Relaxed structures from a DFT study of interstitial Ga near the interface of amorphous Al2O3 on amorphous InGa3Zn2O8

They can include metastable forms and reference structures, such as a clean host or a free molecule. Learned potentials proposed many of the starting structures, and made any amorphous part.

A periodic cell (Al52Ga31In10O158Zn20, charge +2, net moment 1 μB), relaxed in r2SCAN:
271
Lattice="11 0 0 0 11 0 0 0 25.3497" pbc="T T T"
Ga 8.355 3.881 0.22
O 7.851 9.372 0.232
O 0.276 9.906 0.294
In 2.521 3.905 0.412
Zn 7.526 0.321 0.694
Zn 3.599 0.68 0.679
O 5.612 7.196 0.749
Ga 9.576 9.097 0.92
Ga 5.544 5.237 0.954
Ga 3.428 7.335 1.011
O 8.93 5.45 1.145
O 5.786 3.199 1.209
O 3.683 5.463 1.179
In 10.959 6.191 1.224
O 1.506 7.721 1.207
O 8.979 2.81 1.614
O 2.978 2.301 1.672
Zn 10.929 2.882 1.684
O 3.272 10.121 1.748
O 0.359 0.998 1.779
Zn 1.427 9.695 1.908
O 8.966 10.559 2.131
O 6.253 0.366 2.182
O 0.742 4.492 2.345
O 9.85 7.795 2.325
Ga 6.018 2.106 2.621
Zn 8.281 6.417 2.722
O 5.996 5.508 2.808
O 3.915 7.826 2.793
Ga 10.264 0.391 3.148
O 7.249 7.994 3.142
Zn 8.673 3.692 3.246
Ga 5.607 7.286 3.328
Ga 2.783 2.019 3.444
In 7.264 10.016 3.441
Ga 3.837 9.894 3.461
O 0.346 9.835 3.604
O 4.613 2.555 3.862
Zn 4.712 4.58 3.85
O 0.932 6.744 3.936
O 7.244 2.488 3.963
Ga 10.676 8.08 3.96
Ga 1.229 4.846 4.083
O 2.845 0.369 4.158
O 9.976 1.862 4.3
O 8.741 5.259 4.276
Zn 2.779 7.17 4.324
O 5.403 9.811 4.405
O 1.725 2.971 4.577
O 3.091 5.233 4.713
O 8.612 10.701 4.912
O 2.938 8.938 5.067
Zn 1.566 10.354 5.11
Ga 8.278 1.541 5.212
O 5.168 7.259 5.179
Ga 5.477 2.477 5.541
O 5.872 4.295 5.603
O 10.02 8.012 5.661
Zn 10.716 2.897 5.816
O 0.492 4.709 5.844
Ga 4.624 8.897 5.969
O 6.634 1.183 6.141
In 7.795 5.008 6.125
Zn 4.772 5.861 6.361
O 8.713 2.912 6.522
In 2.422 3.879 6.506
Zn 10.696 6.324 6.582
In 9.075 9.591 6.645
O 0.489 10.344 6.664
O 4.053 2.504 6.755
O 4.542 10.485 7.015
O 7.057 9.164 7.192
O 0.944 2.46 7.425
Ga 6.324 10.84 7.415
O 9.111 5.755 7.488
O 1.22 7.082 7.545
Zn 1.539 0.594 7.718
O 6.275 5.939 7.685
Ga 0.797 8.801 7.724
O 3.582 5.153 7.759
O 4.191 8.067 7.804
O 8.774 0.275 8.018
Ga 4.437 1.944 8.449
In 8.051 2.245 8.468
O 10.075 8.998 8.538
O 6.145 1.257 8.72
Zn 2.802 6.791 8.711
In 6.167 7.833 8.741
Ga 3.851 9.808 8.673
O 1.997 9.612 8.813
O 3.144 0.78 8.903
Ga 5.222 4.93 8.892
Ga 0.322 2.749 9.165
Zn 8.746 5.211 9.259
O 9.599 3.267 9.531
O 6.985 4.1 9.479
O 5.514 9.744 9.583
O 0.201 0.903 9.707
O 4.458 3.329 9.697
Ga 9.616 10.841 9.664
O 1.55 3.952 9.849
O 7.778 7.364 9.949
O 4.811 6.376 9.995
Ga 9.511 7.953 9.954
Zn 1.882 0.07 10.334
Zn 6.352 0.217 10.539
O 8.262 0.947 10.531
O 9.983 6.261 10.47
O 2.041 6.938 10.622
Ga 2.999 3.337 10.85
O 9.82 9.487 11.03
In 0.696 5.409 11.209
O 2.976 9.778 11.229
Ga 6.566 3.634 11.283
O 2.445 1.71 11.52
In 9.313 2.383 11.697
Zn 7.907 6.462 11.749
Ga 4.426 6.421 11.796
Ga 2.167 8.3 11.89
O 5.342 0.933 12.042
O 3.595 4.66 12.027
O 10.926 3.578 12.101
O 8.101 4.454 12.08
O 6.101 6.923 12.424
Zn 3.726 0.04 12.489
O 10.375 0.945 12.881
Ga 1.161 1.41 12.861
Ga 9.893 9.149 12.886
O 3.495 7.52 12.979
O 8.517 7.884 13.003
O 0.637 8.331 13.012
O 5.998 3.586 13.337
O 0.733 5.641 13.305
Ga 6.253 1.681 13.418
O 2.067 10.94 13.518
O 8.081 2.101 13.627
Ga 6.757 8.28 13.578
Zn 4.095 4.075 13.768
O 6.598 10.092 13.823
Al 7.916 4.043 13.853
Al 0.221 4.056 13.875
O 1.424 2.747 14.015
Al 0.752 7.065 14.294
O 9.735 9.994 14.51
O 9.576 4.017 14.577
Ga 9.512 0.887 14.67
O 7.516 5.565 14.745
Al 3.789 7.508 14.831
O 4.249 5.691 14.958
O 5.578 1.373 15.136
O 5.813 7.613 15.099
O 3.483 9.291 15.134
Al 2.113 10.436 15.194
O 2.148 6.825 15.288
O 10.379 7.258 15.342
Al 6.52 10.835 15.401
O 3.353 3.426 15.503
Al 5.909 5.795 15.61
Al 8.811 6.474 15.71
Al 1.544 2.504 15.816
O 0.881 4.293 15.791
Al 2.573 5.139 15.849
O 10.609 1.911 15.881
O 8.114 0.376 15.954
O 2.374 0.955 16.037
Al 10.019 8.96 16.016
O 0.761 9.628 16.044
O 8.314 8.185 16.094
Al 4.833 2.683 16.193
Al 9.873 3.561 16.391
O 5.907 4.095 16.38
O 5.811 9.773 16.569
Al 6.664 8.184 16.776
Al 4.152 9.319 16.805
O 9.061 5.171 16.905
O 8.178 2.865 16.952
O 4.141 7.599 17.031
O 6.752 6.336 17.167
Al 7.393 4.42 17.354
Al 8.059 1.218 17.524
O 2.674 5.277 17.595
O 2.974 10.195 17.639
O 4.41 1.949 17.684
O 1.656 2.581 17.754
Al 1.235 9.616 17.786
Al 2.782 1.023 17.929
O 10.284 9.115 18.079
O 10.43 3.469 18.186
Al 2.955 6.947 18.162
O 1.503 7.946 18.239
O 6.629 0.604 18.344
Al 1.321 4.328 18.386
O 9.479 0.822 18.489
Al 0.034 1.806 18.538
O 6.96 8.503 18.496
O 1.01 0.221 18.569
O 0.239 5.717 18.587
Al 9.58 5.046 18.965
Al 7.362 6.802 18.963
Al 10.864 7.419 18.965
O 7.617 4.77 19.077
O 9.111 6.85 19.075
Al 5.235 1.541 19.237
Al 9.566 10.248 19.344
Al 6.477 10.032 19.422
O 4.802 9.339 19.613
O 3.49 0.929 19.677
O 3.559 6.777 19.785
O 6.069 2.89 20.146
O 2.001 4.239 20.091
O 6.056 6.418 20.1
O 0.588 1.905 20.242
O 8.077 10.102 20.228
Al 1.101 0.154 20.478
Al 6.232 4.678 20.547
O 5.799 0.435 20.635
Al 5.001 7.822 20.623
O 2.202 9.735 20.584
O 9.892 4.694 20.685
O 0.288 7.487 20.684
Al 3.885 10.456 20.683
O 10.559 10.315 20.762
Al 3.046 5.493 20.856
Al 1.409 3.023 21.267
O 4.473 4.591 21.407
Al 6.673 1.785 21.504
Al 1.825 8.152 21.542
O 6.357 8.616 21.548
Al 0.145 5.822 21.563
O 3.695 8.203 21.879
Al 7.716 9.585 21.893
O 8.351 2.343 21.969
O 7.281 4.874 22.038
O 1.902 6.253 21.952
Al 8.96 4.199 22.145
O 1.105 0.411 22.272
O 2.784 2.438 22.267
O 0.519 3.984 22.408
O 4.006 10.921 22.493
Al 10.726 10.183 22.592
Al 4.226 3.379 22.673
O 9.198 9.062 22.722
O 7.201 0.117 22.848
O 9.873 6.025 22.787
O 5.714 2.442 22.855
O 0.916 8.836 23.044
Al 2.575 0.813 23.055
Al 6.658 5.767 23.446
O 5.086 6.398 23.445
Al 8.553 1.386 23.475
Al 4.285 7.914 23.489
Al 5.468 10.81 23.531
Al 9.328 7.474 23.55
O 10.043 0.484 23.885
O 9.327 3.738 23.941
O 7.657 7.116 24.041
Al 0.09 3.97 24.079
O 5.468 9.142 24.131
O 4.113 3.492 24.432
O 2.156 0.55 24.71
O 2.962 8.023 24.653
Al 5.763 2.601 24.774
O 6.693 4.58 24.827
Al 1.133 8.4 24.79
O 5.185 0.863 24.918
O 7.587 1.928 24.875
O 0.97 5.173 25.004
O 10.34 7.713 24.995
O 0.569 2.605 25.098
Al 6.647 8.192 25.066
Al 0.448 0.758 25.243

A periodic cell (Al52Ga31In10O158Zn20, charge +2, net moment 1 μB), relaxed in r2SCAN:
271
Lattice="11 0 0 0 11 0 0 0 25.3497" pbc="T T T"
Ga 8.351 3.883 0.219
O 7.848 9.377 0.231
O 0.271 9.908 0.292
In 2.518 3.908 0.411
Zn 7.521 0.326 0.697
Zn 3.597 0.68 0.678
O 5.609 7.196 0.744
Ga 9.572 9.1 0.919
Ga 5.541 5.238 0.955
Ga 3.426 7.337 1.011
O 8.926 5.45 1.149
O 5.784 3.201 1.208
O 3.68 5.464 1.177
In 10.955 6.195 1.222
O 1.503 7.723 1.205
O 8.975 2.809 1.611
O 2.972 2.301 1.668
Zn 10.924 2.885 1.676
O 3.267 10.117 1.741
O 0.354 1.001 1.777
Zn 1.421 9.695 1.908
O 8.961 10.562 2.135
O 6.249 0.37 2.184
O 0.739 4.492 2.335
O 9.843 7.798 2.321
Ga 6.011 2.111 2.622
Zn 8.276 6.413 2.727
O 5.993 5.508 2.808
O 3.913 7.823 2.793
Ga 10.259 0.398 3.146
O 7.246 7.994 3.14
Zn 8.671 3.687 3.246
Ga 5.604 7.286 3.333
Ga 2.774 2.023 3.442
In 7.261 10.016 3.443
Ga 3.831 9.891 3.454
O 0.337 9.839 3.602
O 4.603 2.562 3.857
Zn 4.704 4.588 3.855
O 0.918 6.746 3.926
O 7.237 2.493 3.963
Ga 10.664 8.084 3.959
O 2.842 0.37 4.149
Ga 1.215 4.847 4.075
O 9.958 1.863 4.302
O 8.735 5.252 4.281
Zn 2.766 7.167 4.319
O 5.398 9.8 4.398
O 1.708 2.971 4.57
O 3.073 5.233 4.702
O 8.598 10.702 4.926
O 2.932 8.935 5.055
Zn 1.565 10.354 5.103
Ga 8.259 1.542 5.221
O 5.171 7.248 5.183
Ga 5.453 2.477 5.542
O 5.86 4.293 5.609
O 10.002 8.014 5.657
Zn 10.698 2.898 5.812
O 0.468 4.71 5.833
Ga 4.618 8.892 5.96
O 6.609 1.181 6.133
In 7.791 4.983 6.128
Zn 4.776 5.864 6.381
O 8.693 2.901 6.543
In 2.403 3.893 6.499
Zn 10.674 6.325 6.577
O 4.018 2.497 6.739
In 9.053 9.588 6.655
O 0.487 10.344 6.658
O 4.521 10.487 7
O 7.03 9.162 7.181
O 0.918 2.469 7.418
Ga 6.302 10.842 7.408
O 9.093 5.753 7.5
O 1.217 7.074 7.516
Zn 1.518 0.608 7.691
O 3.563 5.156 7.749
O 6.267 5.899 7.731
Ga 0.79 8.792 7.71
O 4.185 8.064 7.772
O 8.724 0.268 8.053
Ga 4.391 1.937 8.436
In 8 2.259 8.509
O 10.069 8.979 8.512
O 6.099 1.253 8.713
Zn 2.782 6.794 8.713
In 6.143 7.831 8.73
Ga 3.828 9.803 8.652
O 1.985 9.571 8.824
O 3.101 0.763 8.88
Ga 5.181 4.913 8.923
Ga 0.293 2.756 9.154
Zn 8.689 5.202 9.26
O 9.579 3.28 9.543
O 6.958 4.049 9.575
O 5.483 9.739 9.574
O 0.168 0.911 9.707
O 4.385 3.321 9.668
Ga 9.57 10.88 9.697
O 1.506 3.972 9.834
O 7.754 7.401 9.944
Ga 9.494 7.965 9.925
O 4.707 6.414 9.962
Zn 1.839 0.045 10.31
Zn 6.313 0.216 10.518
O 9.904 6.27 10.53
O 8.212 0.997 10.556
O 1.938 6.974 10.594
Ga 2.951 3.346 10.835
O 9.798 9.503 11.017
In 0.664 5.418 11.213
O 2.958 9.794 11.232
Ga 6.408 4.21 11.431
O 2.413 1.709 11.495
In 9.283 2.439 11.691
Ga 4.458 6.394 11.79
Zn 8.026 6.512 11.761
Ga 2.166 8.299 11.874
O 5.329 0.989 12.003
O 3.477 4.676 12.039
O 10.943 3.569 12.11
O 8.151 4.436 12.129
Zn 3.694 0.103 12.445
O 6.15 6.91 12.402
Ga 1.129 1.435 12.841
O 10.343 0.964 12.87
O 3.517 7.514 12.943
Ga 9.912 9.188 12.881
O 8.538 7.921 13.024
O 0.645 8.356 13.021
O 5.978 3.578 13.295
O 0.673 5.664 13.309
Ga 6.246 1.675 13.396
O 2.049 10.972 13.508
O 8.061 2.108 13.63
Ga 6.767 8.298 13.568
Zn 4.046 4.062 13.75
O 6.595 10.114 13.804
Al 7.944 4.019 13.89
Al 0.23 4.063 13.885
O 1.432 2.751 14.015
Al 0.739 7.083 14.299
O 9.743 10.011 14.515
O 9.592 3.991 14.595
Ga 9.513 0.897 14.671
O 7.527 5.556 14.746
Al 3.791 7.507 14.794
O 4.255 5.689 14.935
O 5.574 1.384 15.12
O 5.814 7.616 15.075
O 3.472 9.287 15.113
Al 2.107 10.445 15.172
O 2.155 6.823 15.262
O 10.378 7.268 15.365
Al 6.519 10.847 15.391
O 3.357 3.43 15.503
Al 5.912 5.796 15.595
Al 8.805 6.487 15.728
Al 1.552 2.503 15.816
O 0.892 4.298 15.79
Al 2.578 5.146 15.846
O 8.11 0.386 15.949
O 10.619 1.905 15.891
O 2.384 0.954 16.035
Al 10.018 8.972 16.022
O 0.766 9.633 16.039
O 8.305 8.2 16.088
Al 4.836 2.686 16.188
Al 9.88 3.557 16.402
O 5.914 4.097 16.365
O 5.805 9.778 16.549
Al 6.654 8.191 16.769
Al 4.145 9.319 16.779
O 9.065 5.17 16.907
O 8.18 2.866 16.953
O 4.153 7.602 17.025
O 6.759 6.341 17.15
Al 7.394 4.423 17.35
Al 8.06 1.218 17.523
O 2.68 5.286 17.591
O 2.984 10.194 17.637
O 4.417 1.953 17.68
O 1.663 2.583 17.751
Al 1.244 9.619 17.777
Al 2.789 1.022 17.925
O 10.286 9.12 18.071
O 10.435 3.47 18.188
Al 2.965 6.955 18.159
O 1.508 7.949 18.23
O 6.629 0.602 18.339
Al 1.327 4.332 18.382
O 9.481 0.822 18.486
Al 0.04 1.805 18.533
O 6.955 8.507 18.488
O 1.017 0.222 18.564
O 0.242 5.719 18.58
Al 9.581 5.051 18.96
Al 7.362 6.808 18.958
Al 10.869 7.422 18.956
O 7.616 4.777 19.071
O 9.112 6.857 19.064
Al 5.239 1.544 19.235
Al 9.567 10.248 19.341
Al 6.476 10.034 19.42
O 4.805 9.341 19.62
O 3.496 0.931 19.672
O 3.56 6.781 19.785
O 6.072 2.895 20.141
O 2.002 4.242 20.088
O 6.057 6.422 20.094
O 0.591 1.906 20.237
O 8.077 10.098 20.224
Al 1.101 0.155 20.475
Al 6.231 4.683 20.545
O 5.805 0.44 20.633
Al 5.003 7.825 20.628
O 2.203 9.738 20.581
O 9.889 4.701 20.68
O 0.29 7.49 20.676
Al 3.885 10.459 20.683
O 10.559 10.316 20.759
Al 3.046 5.496 20.854
Al 1.408 3.026 21.264
O 4.473 4.593 21.403
Al 6.674 1.791 21.502
Al 1.825 8.155 21.54
Al 0.143 5.827 21.558
O 6.36 8.613 21.553
O 1.9 6.255 21.949
O 3.694 8.206 21.88
Al 7.716 9.587 21.892
O 8.352 2.346 21.968
O 7.28 4.878 22.035
Al 8.961 4.205 22.143
O 1.105 0.413 22.268
O 2.783 2.442 22.264
O 0.513 3.985 22.403
O 4.007 10.926 22.49
Al 10.726 10.186 22.59
Al 4.224 3.382 22.671
O 9.198 9.065 22.719
O 7.201 0.118 22.846
O 9.87 6.03 22.781
O 5.713 2.447 22.852
O 0.915 8.839 23.041
Al 2.575 0.817 23.053
Al 6.656 5.77 23.445
O 5.084 6.399 23.437
Al 8.551 1.387 23.473
Al 9.325 7.478 23.549
Al 4.284 7.915 23.49
Al 5.468 10.812 23.53
O 10.042 0.486 23.881
O 9.325 3.746 23.94
O 7.655 7.119 24.041
Al 0.088 3.972 24.076
O 5.466 9.144 24.131
O 4.11 3.493 24.43
O 2.153 0.551 24.707
O 2.959 8.023 24.651
Al 5.761 2.604 24.772
O 6.69 4.582 24.825
Al 1.131 8.401 24.788
O 5.183 0.866 24.917
O 7.585 1.931 24.872
O 0.967 5.175 25
O 10.338 7.714 24.992
O 0.566 2.605 25.093
Al 6.646 8.196 25.066
Al 0.446 0.76 25.24

A periodic cell (Al52Ga31In10O158Zn20, charge +3), relaxed in r2SCAN:
271
Lattice="11 0 0 0 11 0 0 0 25.3497" pbc="T T T"
O 7.878 9.355 0.213
Ga 8.335 3.883 0.266
O 0.306 9.9 0.3
In 2.547 3.878 0.402
Zn 7.553 0.301 0.613
O 5.599 7.159 0.642
Zn 3.642 0.641 0.68
Ga 5.555 5.211 0.933
Ga 9.603 9.082 0.922
Ga 3.451 7.311 1.012
O 8.962 5.453 1.091
O 5.854 3.181 1.183
O 3.699 5.435 1.166
In 10.996 6.184 1.218
O 1.533 7.711 1.206
O 3.027 2.273 1.648
O 9.002 2.793 1.61
Zn 10.946 2.875 1.688
O 3.299 10.071 1.72
O 0.401 0.999 1.796
Zn 1.452 9.665 1.927
O 6.28 0.336 2.103
O 9.008 10.55 2.103
O 0.774 4.482 2.306
O 9.872 7.768 2.316
Ga 6.024 2.059 2.592
Zn 8.31 6.355 2.715
O 6.027 5.482 2.771
O 3.969 7.787 2.773
O 7.28 7.961 3.055
Ga 10.293 0.365 3.15
Zn 8.687 3.575 3.295
Ga 5.652 7.251 3.329
Ga 2.788 1.989 3.418
Ga 3.866 9.86 3.435
In 7.3 9.988 3.359
O 0.363 9.807 3.611
O 4.625 2.513 3.83
Zn 4.747 4.536 3.82
O 0.978 6.742 3.888
O 7.235 2.386 3.966
Ga 1.248 4.849 4.043
Ga 10.698 8.047 3.954
O 2.853 0.334 4.115
O 9.939 1.831 4.291
O 8.738 5.183 4.263
Zn 2.825 7.146 4.311
O 5.458 9.787 4.336
O 1.709 2.953 4.522
O 3.112 5.205 4.656
O 8.615 10.635 4.893
O 3.022 8.911 5.028
Zn 1.628 10.291 5.112
Ga 8.255 1.456 5.247
O 5.255 7.211 5.165
Ga 5.472 2.402 5.522
O 5.882 4.229 5.573
O 10.005 7.922 5.638
Zn 10.693 2.904 5.753
O 0.472 4.708 5.783
Ga 4.755 8.898 5.92
In 7.792 4.936 6.115
O 6.631 1.146 6.202
Zn 4.798 5.806 6.322
In 2.407 3.855 6.439
O 8.706 2.847 6.546
Zn 10.649 6.251 6.632
In 8.951 9.439 6.585
O 0.508 10.284 6.639
O 4.007 2.452 6.683
O 4.552 10.507 6.945
O 6.916 9.055 7.04
O 0.889 2.489 7.357
O 9.043 5.699 7.532
Ga 6.327 10.787 7.525
Zn 1.433 0.627 7.631
O 1.169 7.026 7.579
O 3.564 5.108 7.661
O 6.263 5.823 7.72
O 4.19 8.062 7.674
Ga 0.746 8.759 7.723
O 8.515 0.128 8.004
Ga 4.332 1.907 8.389
In 7.967 2.184 8.474
O 9.981 8.927 8.45
Ga 3.791 9.796 8.534
Zn 2.821 6.774 8.588
In 6.101 7.777 8.635
O 3.036 0.71 8.794
O 6.056 1.313 8.755
Ga 5.144 4.866 8.918
O 1.991 9.423 8.862
Ga 0.213 2.743 9.077
Zn 8.621 5.138 9.319
O 5.514 9.795 9.414
O 0.12 0.851 9.49
O 9.492 3.221 9.511
O 4.28 3.293 9.621
Ga 9.528 10.796 9.588
O 1.414 3.936 9.81
O 6.813 4.177 9.779
O 4.551 6.413 9.812
Ga 9.445 7.919 9.931
O 7.636 7.582 10.022
Zn 1.774 10.994 10.232
O 9.94 6.231 10.325
Zn 6.266 0.233 10.532
O 8.207 0.916 10.504
Ga 2.854 3.265 10.79
O 2.086 6.819 10.817
O 9.871 9.473 10.913
In 0.563 5.36 11.2
O 2.896 9.814 11.231
O 2.378 1.623 11.443
Ga 6.546 4.329 11.621
Ga 3.987 6.267 11.577
In 9.263 2.308 11.699
Zn 7.224 7.275 11.882
Ga 2.118 8.351 11.921
O 5.404 0.821 12.143
O 10.971 3.427 12.106
O 3.376 4.52 12.052
O 5.86 5.975 12.109
O 8.286 4.166 12.177
Zn 3.675 0.107 12.43
O 10.422 0.645 12.579
Ga 1.11 1.393 12.808
O 3.607 7.601 12.844
Ga 10.035 9.658 12.781
O 8.254 8.455 12.936
O 0.574 8.448 13.028
O 6.056 3.424 13.281
O 0.515 5.687 13.292
O 2.07 10.976 13.541
Ga 6.318 1.386 13.64
Zn 4.213 4.054 13.732
O 8.167 1.971 13.798
Al 0.205 4.039 13.849
Al 7.989 3.928 13.926
O 1.34 2.679 14.041
Al 0.615 7.129 14.28
Ga 7.248 8.951 14.367
O 6.623 10.631 14.415
O 9.618 3.964 14.619
Al 3.813 7.555 14.625
O 9.642 10.121 14.559
O 7.553 5.554 14.712
Ga 9.381 0.961 14.946
O 4.279 5.768 14.878
O 5.831 7.738 15.021
O 2.131 6.861 15.132
O 3.442 9.261 15.16
Al 2.125 10.489 15.206
O 5.568 1.645 15.365
O 10.258 7.383 15.38
O 3.313 3.531 15.466
Al 5.939 5.88 15.509
Al 1.548 2.529 15.824
O 0.866 4.327 15.788
Al 2.554 5.213 15.787
Al 8.694 6.565 15.806
O 10.636 1.931 15.998
O 8.14 8.38 16.009
O 0.742 9.705 16.04
O 2.407 1.002 16.062
Al 10.002 9.097 16.054
Al 6.45 0.289 16.177
O 8.258 0.375 16.32
Al 4.756 2.898 16.317
Al 9.978 3.674 16.398
O 5.875 4.266 16.438
Al 4.083 9.313 16.819
O 5.725 9.818 16.765
O 8.25 3.005 16.872
O 9.139 5.265 16.921
Al 6.439 8.187 16.925
O 6.912 6.413 17.059
O 4.318 7.623 17.176
Al 7.427 4.515 17.31
O 2.687 5.346 17.541
O 2.943 10.235 17.643
Al 8.17 1.479 17.696
O 4.255 2.18 17.794
O 1.637 2.631 17.765
Al 1.221 9.666 17.783
O 6.513 1.028 17.96
Al 2.761 1.081 17.951
O 10.269 9.185 18.065
O 10.445 3.537 18.212
Al 3.001 6.976 18.187
O 1.535 7.991 18.218
Al 1.369 4.378 18.385
O 0.979 0.259 18.576
Al 0.062 1.882 18.572
O 0.295 5.768 18.592
O 6.945 8.436 18.59
O 9.479 0.985 18.71
Al 9.631 5.094 18.938
O 7.641 4.821 19.046
Al 7.409 6.769 19.042
Al 10.905 7.454 18.98
O 9.153 6.894 19.081
Al 5.237 1.59 19.194
Al 9.581 10.322 19.368
O 4.701 9.23 19.643
O 3.482 0.907 19.68
O 3.536 6.733 19.823
Al 6.425 9.715 19.77
O 2.014 4.241 20.094
O 6.049 6.377 20.126
O 6.131 2.856 20.175
O 8.107 10.115 20.229
O 0.619 1.923 20.267
O 5.882 0.391 20.428
Al 1.095 0.171 20.488
Al 6.227 4.629 20.571
O 2.154 9.716 20.574
Al 3.82 10.416 20.638
O 9.915 4.745 20.661
O 0.296 7.492 20.707
Al 4.926 7.725 20.658
O 10.561 10.33 20.795
Al 3.041 5.46 20.9
Al 1.442 3.026 21.28
O 4.479 4.548 21.395
O 6.411 8.689 21.366
Al 6.746 1.668 21.52
Al 0.156 5.822 21.573
Al 1.814 8.155 21.571
O 8.416 2.357 21.936
O 3.677 8.208 21.906
Al 7.782 9.628 21.931
O 7.317 4.867 22.025
O 1.9 6.242 21.982
Al 8.993 4.21 22.094
O 1.134 0.416 22.277
O 2.802 2.443 22.287
O 0.505 3.97 22.396
O 4.033 10.928 22.422
Al 10.752 10.214 22.623
O 7.11 0.112 22.728
Al 4.269 3.344 22.668
O 5.75 2.409 22.829
O 9.878 5.969 22.827
O 9.231 9.069 22.76
Al 2.611 0.807 23.048
O 0.93 8.848 23.062
O 5.126 6.412 23.277
Al 6.684 5.764 23.421
Al 4.29 7.891 23.503
Al 5.473 10.804 23.489
Al 8.824 1.747 23.563
Al 9.358 7.46 23.563
O 10.107 0.551 23.914
O 9.364 3.588 23.932
O 7.669 7.13 23.991
Al 0.133 3.968 24.08
O 5.507 9.121 24.059
O 4.164 3.49 24.423
O 2.201 0.53 24.702
Al 5.793 2.566 24.747
O 2.98 8 24.655
O 6.725 4.591 24.8
Al 1.159 8.399 24.803
O 5.2 0.838 24.887
O 7.61 1.933 24.852
O 1.002 5.178 24.983
O 10.37 7.704 24.995
Al 6.67 8.191 25.042
O 0.628 2.607 25.103
Al 0.51 0.751 25.269
